Crystal  Space group  Method  Minimum nearest-neighbour distance for Al [angstrom]
AlPO4  #4  DFT (PBE)  1.738